{"compound": "V_O near the m-ZrO2(001)/a-SiO2 interface", "system": "depth 0.5 Å in m-ZrO2 (from interface 2), site coordinated by 1 Si and 2 Zr", "method": "HSE06", "remark": "one site in one model; this method missed its lab check", "A_iso(91Zr) of the atom with the highest spin population, q = +1 [MHz]": -160.7}
{"compound": "interstitial H near the interfaces of Hf0.5Zr0.5O2 over SiO2 on Si(001)", "system": "3.1 Å into the amorphous Hf0.5Zr0.5O2 from interface 2, the first interface of SiO2 with Hf0.5Zr0.5O2, bonded to 1 O at charge +1, bonded to 2 Hf + 1 Zr at charge -1", "method": "HSE06", "remark": "one site in one model; the H stays a proton, with its electrons on the stack's own atoms; this method missed its lab check", "A_iso(91Zr) of the atom with the highest spin population, q = 0 [MHz]": -93.3}